{"formula": "C7H9NO2S", "sg": "P1", "case": "at 2 GPa", "xc": "HSE06+D3", "calculated bandgap energy [eV]": 4.97}
{"formula": "TiNb2Si2", "sg": "P4/mbm", "xc": "SCAN+rVV10", "calculated bandgap energy [eV]": 0.00}
{"formula": "BaMgSeSO8", "sg": "R3", "case": "at 5 GPa", "xc": "PBEsol+D3", "calculated bandgap energy [eV]": 4.48}
{"formula": "Li4Au3Sb", "sg": "I4/mmm", "xc": "HSE06 hybrid DFT", "calculated bandgap energy [eV]": 0.00}